DFT results

Sc5Nb2O12 in C2/m, no. 12
functional: HSE06
formation energy: -3.31 eV per atom

Ag4Co in I4/m, no. 87
functional: AM05
remark: doubtful: it includes the strain energy of another functional's geometry
formation energy: 0.29 eV per atom

Na2LaBiSe4 in P2/m, no. 10
functional: LDA
remark: doubtful: it includes the strain energy of another functional's geometry
formation energy: -1.20 eV per atom

MgGa2SnAs4 in I-42m, no. 121
functional: PBEsol
formation energy: -0.27 eV per atom

PbC2N2S2 in C2/c, no. 15
functional: r²SCAN
formation energy: 0.01 eV per atom
expt.: formation enthalpy 27.5 kcal/mol, or 0.17 eV/atom (298 K)

MoRu4Al3 in P4/mmm, no. 123
functional: LDA
remark: doubtful: it includes the strain energy of another functional's geometry
formation energy: -0.52 eV per atom

Mo3IrPt2 in P4/mmm, no. 123
functional: r²SCAN
formation energy: -0.30 eV per atom

Sc2CoNi5B4 in Cmmm, no. 65
functional: PBEsol
formation energy: -0.57 eV per atom

Ca2N2S in C2/c, no. 15
functional: SevenNet-l3i5 (machine-learned potential)
formation energy: -1.17 eV per atom

GaAl2Sb3 in Imm2, no. 44
functional: optB88-vdW
formation energy: -0.25 eV per atom

PdSiS3 in C2/m, no. 12
functional: rVV10
formation energy: -0.62 eV per atom

ordered Hg0.2Zn0.8S in I-4m2, no. 119
functional: rev-vdW-DF2
formation energy: -0.77 eV per atom

ZrSi in Fm-3m, no. 225
functional: PET-OMAD-S (machine-learned potential)
formation energy: -0.74 eV per atom
expt.: ZrSi (phase not stated): formation enthalpy -147.8 kJ/mol

V3AgCu in I4mm, no. 107
functional: r²SCAN
formation energy: 0.11 eV per atom

Fr2AgBiBr3Cl3 in Fmm2, no. 42
functional: optB88-vdW
formation energy: -1.48 eV per atom

ordered Ga0.5Al0.5BN2 in Pm, no. 6
functional: LDA
formation energy: -1.19 eV per atom